{"formula": "Ba3Fe2TiO8", "sg": "Ama2", "xc": "r²SCAN+U", "mean electron mass [electron masses]": 1.70}
{"formula": "CrPSe", "sg": "P213", "xc": "r2SCAN meta-GGA", "mean electron mass [electron masses]": 1.80}
{"formula": "Cs3Nd2BiSe6", "sg": "C2/m", "xc": "r²SCAN+rVV10", "mean electron mass [electron masses]": 0.62}
{"formula": "La2MgRuO6", "sg": "R-3", "xc": "r2SCAN meta-GGA", "mean electron mass [electron masses]": 3.80}
{"formula": "BaLaO2Cl", "sg": "P4mm", "xc": "r²SCAN+rVV10", "mean electron mass [electron masses]": 0.59}
{"formula": "SrSn3Br8", "sg": "R-3m", "xc": "r²SCAN+rVV10", "mean electron mass [electron masses]": 0.64}
{"formula": "KLiPuS3", "sg": "Cmcm", "xc": "r2SCAN meta-GGA", "mean electron mass [electron masses]": 6.30}
{"formula": "TlSr2RuO6", "sg": "C2/m", "xc": "r2SCAN meta-GGA", "mean electron mass [electron masses]": 0.54}
{"formula": "LiBa4W2N7", "sg": "P2/c", "xc": "r2SCAN meta-GGA", "mean electron mass [electron masses]": 1.30}
{"formula": "CaAg2Te2", "sg": "P-3m1", "xc": "r²SCAN+rVV10", "mean electron mass [electron masses]": 0.17}
{"formula": "K3SmTm2S6", "sg": "C2/m", "xc": "r²SCAN+rVV10", "mean electron mass [electron masses]": 0.55}
{"formula": "C10H8Br2N2Zn", "sg": "C2/c", "xc": "r²SCAN+rVV10", "mean electron mass [electron masses]": 16.00}